TiW$_3$C$_4$ in R-3m, no. 166, (10-11) facet by DFT (r2SCAN) => γ$_{surf}$ 3.21 J m-2
K in Im-3m, (110) surface by r²SCAN+rVV10 => γ$_{surf}$ 0.14 J m-2 [measured: K (Im-3m): mean surface energy = 0.12 J/m²]
Th$_5$AgIn$_2$ in I4/mcm, no. 140, (3 2 1) facet by DFT (r2SCAN) => γ$_{surf}$ 1.08 J m-2
HgCd$_3$Te$_4$ in P-43m, no. 215, (3 3 1) facet by r²SCAN+rVV10 => γ$_{surf}$ 0.42 J m-2